DFT results

Calculations on BuSH adsorbed on Ir(111), with a quarter layer of O in fcc hollows (2×2) (molecular adsorption, coverage 0.98 nm⁻²) with r2SCAN+rVV10 yield a shortest bond from adsorbate S to surface Ir of 2.33 Å, a shortest hydrogen bond (S-H···O, from the adsorbate's H to the acceptor) of 2.22 Å, a largest change in S-C bond length on adsorption of 0.016 Å and a largest change in S-H bond length on adsorption of 0.011 Å.